Calculated properties

Mn2Si3O8 [P-4] | r²SCAN | volume 14 Å³/atom
Mg6CuLiO8 [Fm-3m] | HSE06 | volume 9 Å³/atom